Computed values

We ran r2SCAN meta-GGA on Ag-doped Σ3 (112)[1-10] symmetric tilt grain boundary in bcc W (one solute per 0.74 nm² of boundary area) (remark: not checked against measurements) and found that its free-surface segregation energy from a substitutional site in bulk W (negative if bound) (solute at its most stable site on either fracture surface) is -2.91 eV.